Computed values

Crystal & Space group & System & Functional & Electronic density of states near the Fermi level (within about 0.4 eV) [states/eV per atom] \\
\hline
ScRhPtSn & I-4m2 & Ag substituting for Rh, 1 in 8 & r²SCAN & 0.478 \\